At the r²SCAN+U level, monoclinic Ge2VO6 (space group C2/c, no. 15) shows a mass density of 4.28 g/cm3 and a decomposition energy (negative if stable) of 97 meV atom⁻¹. According to r²SCAN+rVV10, chalcopyrite CdSnP2 (space group I-42d, no. 122) has a mass density of 4.82 g/cm3, a decomposition energy (negative if stable) of -31 meV atom⁻¹ and an E_coh of 3.14 eV/atom. When it is measured, the density is 4.85 g/cm³ (chalcopyrite, 298 K, X-ray). According to DFT (r2SCAN), CsErCdTe3 (space group Cmcm) has a mass density of 5.81 g/cm3 and a decomposition energy (negative if stable) of -16 meV atom⁻¹. Experiment gives it a density of 6.016 g/cm³ (orthorhombic, X-ray density). According to DFT (r2SCAN), skutterudite BaFe4Sb12 has a mass density of 7.63 g/cm3, a decomposition energy (negative if stable) of 49 meV atom⁻¹, an E_coh of 3.13 eV/atom and a D(EF) of 0.33 per eV per atom.